{"compound": "Pd7Ta", "space_group": "C2/m, monoclinic", "method": "PBEsol+DMFT", "long-time d-shell moment in the paramagnet (maximum over sites) [μ_B]": 0.029, "max. d-shell μ_inst [μ_B]": 0.740, "mass enhancement m*/m": 1.042}
{"compound": "InNi6Sb", "space_group": "P4/mmm, tetragonal", "method": "PBEsol+DMFT", "long-time d-shell moment in the paramagnet (maximum over sites) [μ_B]": 0.140, "max. d-shell μ_inst [μ_B]": 0.999, "mass enhancement m*/m": 1.665}
{"compound": "Ni3Ag3Co2", "space_group": "Amm2, orthorhombic", "method": "PBEsol+DMFT", "long-time d-shell moment in the paramagnet (maximum over sites) [μ_B]": 1.247, "max. d-shell μ_inst [μ_B]": 1.728, "mass enhancement m*/m": 3.099}
{"compound": "CoMgK2H6", "space_group": "P-3m1, trigonal", "method": "PBEsol+DMFT", "long-time d-shell moment in the paramagnet (maximum over sites) [μ_B]": 0.281, "max. d-shell μ_inst [μ_B]": 1.230, "mass enhancement m*/m": 1.292}
{"compound": "CoFeNi2", "space_group": "I-4m2, tetragonal", "method": "PBEsol+DMFT", "long-time d-shell moment in the paramagnet (maximum over sites) [μ_B]": 2.133, "max. d-shell μ_inst [μ_B]": 2.524}
{"compound": "TiRuO3", "space_group": "R3c", "method": "PBEsol+DMFT", "long-time d-shell moment in the paramagnet (maximum over sites) [μ_B]": 0.037, "max. d-shell μ_inst [μ_B]": 1.147}
{"compound": "Al2Cr5CN2", "space_group": "R-3m, rhombohedral", "system": "same cell size and shape as Ti5Al2CN2", "method": "PBEsol+DMFT", "long-time d-shell moment in the paramagnet (maximum over sites) [μ_B]": 3.076, "max. d-shell μ_inst [μ_B]": 3.383}
{"compound": "V2W2S7Te", "space_group": "P3m1", "method": "PBEsol+DMFT", "long-time d-shell moment in the paramagnet (maximum over sites) [μ_B]": 0.639, "max. d-shell μ_inst [μ_B]": 1.909, "mass enhancement m*/m": 1.542}